Calculated properties

Within DFT (PBEsol), Cu4Al (P2_13) ((110) biaxial strain, ε = +1%) (remark: doubtful) is found to have a density of states within about 0.4 eV of the Fermi level of 0.308 states/eV per atom.
Within DFT (PBEsol), Pt16BiP (C2/m) is found to have a density of states within about 0.4 eV of the Fermi level of 0.946 states/eV per atom, a shear modulus (Hill average) of 37.51 GPa, a Young's modulus (Hill average) of 106.7 GPa, a Poisson's ratio (Hill average) of 0.422, a longitudinal speed of sound in a polycrystal of 3.751 km/s and a transverse speed of sound in a polycrystal of 1.374 km/s.
Within r2SCAN meta-GGA, Cu4Se (P-42_1c) is found to have a density of states within about 0.4 eV of the Fermi level of 0.215 states/eV per atom.
Fe2Ag3Ge (P6_3/mmc) was studied in DFT (PBEsol), where its density of states within about 0.4 eV of the Fermi level equals 0.766 states/eV per atom, its spin polarisation near the Fermi level equals -58.04 % and its largest spin moment on one atom equals 2.911 μB.
Within DFT (PBEsol), CaAg2Se4 (I41/a) (at 1 GPa) is found to have a density of states within about 0.4 eV of the Fermi level of 0.311 states/eV per atom.
Co4AlB (I422) (120° spiral spin structure) was studied in DFT (PBEsol), where its density of states within about 0.4 eV of the Fermi level equals 1.448 states/eV per atom, its largest spin moment on one atom equals 0.625 μB and its energy relative to the parallel start equals 56.33 meV per Co atom.
Within r2SCAN meta-GGA, Sc6Pd2Ga3Sn (I4mm) is found to have a density of states within about 0.4 eV of the Fermi level of 0.642 states/eV per atom.
ordered ScHf2.5Zr0.5N4 (I4/mmm) was studied in HSE06 hybrid DFT, where its density of states within about 0.4 eV of the Fermi level equals 0.233 states/eV per atom.
Within SOGGA11, Cu2GaMnSe4 (Aem2) (remark: not the ground state) is found to have a density of states within about 0.4 eV of the Fermi level of 0.388 states/eV per atom, a spin polarisation near the Fermi level of 49.68 % and a largest spin moment on one atom of 3.937 μB.
Within DFT (PBEsol), ordered Sr2Ir2GaSi0.5Ge0.5 (I4mm) (under uniaxial strain of -1.2% in the [100] direction) is found to have a density of states within about 0.4 eV of the Fermi level of 0.486 states/eV per atom, an energy relative to the unstrained cell of 1.688 meV/atom and a uniaxial stress, positive in tension of -1.918 GPa.
Within rVV10, In2Sb4N3P3 (P3m1) (in the unit cell of Ga2Sb4N3P3) is found to have a density of states within about 0.4 eV of the Fermi level of 0.376 states/eV per atom.
Ni7SnAl4 (P-3m1) was studied in OFR2, where its density of states within about 0.4 eV of the Fermi level equals 0.550 states/eV per atom.